DFT results

LDA predicts that a (001) film of Mo (about 11 Å thick, with W for the outermost Mo) has a density of states within about 0.2 eV of the Fermi level of 0.933 states/eV per atom. GGA-PBE predicts that the (11$\bar{2}$0) In$_{2}$Al$_{5}$ surface (space group R$\bar{3}$m, rhombohedral) (d$_{slab}$ = 4.6 Å) (remark: doubtful) has a density of states within about 0.2 eV of the Fermi level of 0.481 states/eV per atom. r²SCAN predicts that the (010) surface of FeNiB2 (space group Pmn21) (15.3 Å film) has a density of states within about 0.2 eV of the Fermi level of 0.488 states/eV per atom. r²SCAN predicts that L11 CuNi (remark: doubtful) has a density of states within about 0.2 eV of the Fermi level of 0.799 states/eV per atom.